{"formula": "ordered In0.25Al0.75Sb", "sg": "Pmm2", "case": "-2.25% biaxial (100) strain at constant perpendicular cell length", "xc": "PBE+D3(BJ)", "calculated minimum vertical band gap [eV]": 0.932}